First-principles data

Calculations on body-centered cubic Mo with r²SCAN yield a density of states within about 0.4 eV of the Fermi level of 0.599 states/eV per atom.
Calculations on a zinc-for-gold substitution in pyrite-type AuSb2 (12.5% Zn substitution) with r²SCAN yield a density of states within about 0.4 eV of the Fermi level of 0.375 states/eV per atom.